DFT results

Within PBEsol+U+V, YVO3 [Pnma] (element: V) is found to have a mean linear-response U of 6.03 eV, a linear-response inter-site V averaged over the ligands of 1.08 eV and a fraction of d character at the top of the valence band in PBEsol+U+V of 51 %.
Na2CuFe2O6 [C2, No. 5] (element: Fe) was studied in PBEsol+U+V, where its mean linear-response U equals 6.84 eV, its linear-response inter-site V averaged over the ligands equals 1.11 eV and its fraction of d character at the top of the valence band in PBEsol+U+V equals 16 %.
Within PBEsol+U+V, CoCrF6 [P21/c, No. 14] (element: Co) is found to have a mean linear-response U of 6.64 eV, a linear-response inter-site V averaged over the ligands of 1.33 eV and a fraction of d character at the top of the valence band in PBEsol+U+V of 37 %.
MnF3 [C2/c, No. 15] (element: Mn) was studied in PBEsol+U+V, where its mean linear-response U equals 6.66 eV, its linear-response inter-site V averaged over the ligands equals 1.36 eV and its fraction of d character at the top of the valence band in PBEsol+U+V equals 36 %.